Computed values

With r2SCAN molecular dynamics, we obtain for one impact of a neutral 25 eV Ar atom on hydroxylated monoclinic HfO2(-111), with 2.3 terminal OH and 2.3 bridging OH per nm², after adding 3.1 HF per nm² (0° incidence (along the normal), aimed 0.1 Å from the top Hf atom, passing an F 0.3 Å above the top at 0.69 Å and an Hf 1.6 Å below the top at 0.10 Å, slab temperature 0 K, depths from the uppermost host atom, positive into the slab) (remark: the total energy wasn't well conserved; one trajectory, not a mean) a gain in potential energy (at 1.2 fs) of -0.02 eV, a gain in potential energy (at 7.1 fs) of 0.11 eV, a gain in potential energy (at 13 fs) of 1.56 eV, a gain in potential energy (at 20.4 fs) of 7.57 eV, a gain in potential energy (at 29.8 fs) of 5.29 eV and a gain in potential energy (at 42 fs) of 9.10 eV.
With r2SCAN molecular dynamics, we obtain for the recoil ejection of SiF from the surface of Si(110) with an on-top H monolayer (one per top Si) in which F replaces H at an areal density of 2.4 nm⁻² (T = 0 K, supercell area 1.25 nm², one trajectory following a 10.07 eV outward normal recoil of the whole SiF species, with its Si atom 1.31 Å deeper than the topmost atom and 3 Si–Si bonds to the surface) a gain in potential energy (at 8.34 fs) of 0.93 eV, a gain in potential energy (at 17.09 fs) of 2.53 eV, a gain in potential energy (at 27.59 fs) of 4.37 eV, a gain in potential energy (at 39.59 fs) of 5.70 eV, a gain in potential energy (at 53.09 fs) of 6.39 eV and a gain in potential energy (at 71.09 fs) of 7.07 eV.
Calculations on one impact of a neutral 25 eV Ar atom on F/SiO2(101) (α-cristobalite, F coverage 4.9 nm⁻²) (0° incidence (along the normal), aimed 0.1 Å from the top Si atom, passing an F 1.3 Å above the top at 0.72 Å and an Si 0.1 Å below the top at 0.10 Å, slab temperature 0 K, depths from the uppermost host atom, positive into the slab) with r2SCAN molecular dynamics (remark: one trajectory, not a mean) yield a gain in potential energy (at 68.2 fs) of 13.34 eV, a gain in potential energy (at 111.5 fs) of 13.46 eV, a gain in potential energy (at 155.4 fs) of 14.50 eV, a gain in potential energy (at 176.4 fs) of 12.53 eV, a gain in potential energy (at 219.1 fs) of 11.72 eV and a gain in potential energy (at 261.5 fs) of 11.38 eV.
Calculations on one impact of a neutral 5 eV F atom on free sheet of graphene (incident along the normal, aimed at a point 0.1 Å from the highest C atom, on a line that passes 0.10 Å from C at the top and 1.36 Å from C at the top, slab at 0 K, depths below the host's highest atom, negative above it) with r2SCAN molecular dynamics (remark: the total energy wasn't well conserved; one trajectory, not a mean) yield a gain in potential energy (at 1.1 fs) of -1.29 eV, a gain in potential energy (at 8.9 fs) of -1.56 eV, a gain in potential energy (at 16.7 fs) of -1.40 eV, a gain in potential energy (at 24.7 fs) of 3.11 eV, a gain in potential energy (at 32.6 fs) of 0.40 eV and a gain in potential energy (at 53 fs) of 1.33 eV.
Calculations on one impact of a neutral 50 eV Ar atom on reorganized amorphous Si3N4 network with fluorine and NH present (incident at 75° from the normal, on a line that passes 1.95 Å from F 0.4 Å below the top and 1.99 Å from H 0.7 Å above the top, slab at 0 K, depths below the host's highest atom, negative above it) with r2SCAN molecular dynamics (remark: one trajectory, not a mean; a learned potential made the glass) yield a gain in potential energy (at 168.6 fs) of 4.85 eV and a gain in potential energy (at 249.6 fs) of 4.47 eV.
Calculations on the recoil ejection of F from the surface of a-InGaZnO4 dosed with 3.4 HF per nm², starting from the bare surface (F atom 0.90 Å below the topmost atom, with 1 F-In bond to the surface, 6.529 eV recoil along the outward surface normal, 1.16 nm² cell, 0 K, single trajectory) with r2SCAN molecular dynamics (remark: the fragment may still share charge with the slab where its flight was stopped; a learned potential made the glass) yield a gain in potential energy (at 62.66 fs) of 4.08 eV and a gain in potential energy (at 76.16 fs) of 4.22 eV.
With r2SCAN molecular dynamics, we obtain for the recoil ejection of Sr from the surface of bare tetragonal SrTiO3(001), TiO2-ended (single trajectory, Sr bonded to 12 O atoms of the slab and 1.85 Å lower than the highest atom, given 21.69 eV of kinetic energy along the outward normal, 1.21 nm² supercell, T = 0 K) a gain in potential energy (at 61.48 fs) of 5.68 eV, a gain in potential energy (at 69.83 fs) of 5.71 eV, a gain in potential energy (at 80.58 fs) of 7.13 eV, a gain in potential energy (at 90.57 fs) of 8.65 eV, a gain in potential energy (at 104.59 fs) of 11.49 eV and a gain in potential energy (at 121.5 fs) of 14.61 eV.
Calculations on the recoil ejection of RuCl from the surface of clean Ru(0001) + 4.0 Cl/nm² (kick along the outward normal to the group fragment of 1 Ru and 1 Cl as a whole with ligands that it shared with its neighbours, which has 9 Ru-Ru and 2 Cl-Ru bonds to the surface and whose Ru lies 1.95 Å below the highest atom, 0.76 nm² cell at 0 K, one trajectory after a recoil of 9.425 eV) with r2SCAN molecular dynamics yield a gain in potential energy (at 15.32 fs) of 1.28 eV, a gain in potential energy (at 31.47 fs) of 2.69 eV, a gain in potential energy (at 48.91 fs) of 3.87 eV, a gain in potential energy (at 69.03 fs) of 5.25 eV, a gain in potential energy (at 88.5 fs) of 6.11 eV and a gain in potential energy (at 119.14 fs) of 7.30 eV.
Calculations on the recoil ejection of H from the surface of (100) germanium substrate, originally bare with buckled dimers in a p(2×2) pattern, that has taken up 3.1 × 10¹⁴ HF/cm² (H atom 0.12 Å below the topmost atom, with 1 H-Ge bond to the surface, 3.308 eV recoil along the outward surface normal, 1.28 nm² cell, 0 K, single trajectory) with r2SCAN molecular dynamics yield a gain in potential energy (at 2.27 fs) of 1.06 eV, a gain in potential energy (at 5.34 fs) of 2.32 eV, a gain in potential energy (at 9.99 fs) of 2.84 eV and a gain in potential energy (at 16.6 fs) of 3.04 eV.
With r2SCAN molecular dynamics, we obtain for the recoil ejection of Cl from the surface of TiN(100) with each replaced N exchanged for 3 Cl, 2.8 per nm², starting from the bare surface (single trajectory, Cl bonded to 3 Ti atoms of the slab and 1.02 Å lower than the highest atom, given 5.088 eV of kinetic energy along the outward normal, 0.71 nm² supercell, T = 0 K) (remark: the fragment may still share charge with the slab where its flight was stopped) a gain in potential energy (at 9.98 fs) of 0.54 eV, a gain in potential energy (at 21.4 fs) of 1.52 eV, a gain in potential energy (at 34.53 fs) of 2.42 eV, a gain in potential energy (at 47.16 fs) of 3.02 eV, a gain in potential energy (at 63.93 fs) of 3.53 eV and a gain in potential energy (at 83.58 fs) of 3.81 eV.
With r2SCAN molecular dynamics, we obtain for the recoil ejection of Ga from the surface of clean (10-10) surface of GaN (single trajectory, Ga bonded to 3 N atoms of the slab and 0.26 Å lower than the highest atom, given 10.3 eV of kinetic energy along the outward normal, 0.99 nm² supercell, T = 0 K) a gain in potential energy (at 98.93 fs) of 7.39 eV, a gain in potential energy (at 121.38 fs) of 8.32 eV and a gain in potential energy (at 146.64 fs) of 8.36 eV.
Calculations on the recoil ejection of AlBr from the surface of clean Al(110) + 6.7 Br/nm² (AlBr kicked as a unit along the outward surface normal, shared ligands included, bound by 7 Al-Al, 1 Al-Br and 1 Br-Al bonds, Al 2.24 Å below the topmost atom, 0.90 nm² supercell, T = 0 K, one 3.651 eV recoil trajectory) with r2SCAN molecular dynamics yield a gain in potential energy (at 195.98 fs) of 2.24 eV, a gain in potential energy (at 246.62 fs) of 2.71 eV and a gain in potential energy (at 305.06 fs) of 2.67 eV.
With r2SCAN molecular dynamics, we obtain for one impact of a neutral 50 eV Ar atom on clean (100) surface of MgO (incident along the normal, aimed at a point 0.1 Å from the middle of the widest gap between the top atoms, on a line that passes 1.40 Å from O at the top and 1.45 Å from Mg at the top, slab at 0 K, depths below the host's highest atom, negative above it) (remark: the total energy wasn't well conserved; one trajectory, not a mean) a gain in potential energy (at 0.8 fs) of -0.05 eV, a gain in potential energy (at 5 fs) of -0.04 eV, a gain in potential energy (at 9.2 fs) of 0.23 eV, a gain in potential energy (at 13.4 fs) of 2.00 eV, a gain in potential energy (at 17.8 fs) of 9.33 eV and a gain in potential energy (at 21.8 fs) of 18.96 eV.
Calculations on one impact of a neutral 15 eV Ar atom on p(2×1)-O/Mo(110) with O at 0.5 ML in 3-fold hollow sites (normal impact, aimed 0.1 Å from the top Mo atom, perpendicular distances of the path 1.77 Å to O 1.1 Å above the top and 1.78 Å to O 1.1 Å above the top, slab temperature 0 K, depth zero at the host's highest atom, positive into the slab, negative above) with r2SCAN molecular dynamics (remark: one trajectory, not a mean) yield a gain in potential energy (at 334.5 fs) of 4.80 eV.
With r2SCAN molecular dynamics, we obtain for one impact of a neutral 35 eV Ar atom on copper (111) after deposition of 9.1 Cl per nm² onto the bare surface (incident along the normal, aimed at a point 0.1 Å from the middle of the widest gap between the top atoms, on a line that passes 0.09 Å from Cu 0.5 Å below the top and 1.39 Å from Cu 2.5 Å below the top, slab at 0 K, depth below the host's uppermost atom (above it counts as negative)) (remark: one trajectory, not a mean) a gain in potential energy (at 157.1 fs) of 14.12 eV and a gain in potential energy (at 518.8 fs) of 6.49 eV.
With r2SCAN molecular dynamics, we obtain for the recoil ejection of AsH from the surface of (110) surface of GaAs with one OH bonded to each surface Ga and one H bonded to each surface As (single trajectory, recoil energy 8.669 eV, whole AsH group kicked along the outward surface normal, 3 As–Ga bonds to the surface, group's As atom 2.08 Å below the topmost atom, 1.35 nm² cell, 0 K) a gain in potential energy (at 120.49 fs) of 6.26 eV, a gain in potential energy (at 151.02 fs) of 6.54 eV and a gain in potential energy (at 182.52 fs) of 6.18 eV.